intermetallic Y2Au4Zn (C2/m) by r2SCAN -> intensity reflection coefficient at 450 nm 46 %, intensity reflection coefficient at 550 nm 54 %, intensity reflection coefficient at 633 nm 54 %, intensity reflection coefficient at 650 nm 53 %
La3Ge4 (Immm) by r2SCAN -> intensity reflection coefficient at 450 nm 47 %, intensity reflection coefficient at 550 nm 41 %, intensity reflection coefficient at 633 nm 42 %, intensity reflection coefficient at 650 nm 43 %
sodium silver chloride (NaAg2Cl4) (Imma) by r²SCAN+rVV10 -> intensity reflection coefficient at 450 nm 5 %, intensity reflection coefficient at 550 nm 5 %, intensity reflection coefficient at 633 nm 6 %, intensity reflection coefficient at 650 nm 7 %
intermetallic Ag3Zn2In (Pmmn) by r2SCAN -> intensity reflection coefficient at 450 nm 71 %, intensity reflection coefficient at 550 nm 77 %, intensity reflection coefficient at 633 nm 74 %, intensity reflection coefficient at 650 nm 73 %